DFT results

[r2SCAN+rVV10] trigonal tungsten disulfide in P-3m1, at 3 GPa (remark: doubtful: it includes the strain energy of another functional's geometry): enthalpy difference with respect to the R3m structure = 317.2 meV/atom
[PET-OMat-S (machine-learned potential)] orthorhombic zinc silicon nitride in Pna21, at 5 GPa: enthalpy difference with respect to the R3m structure = -313.2 meV/atom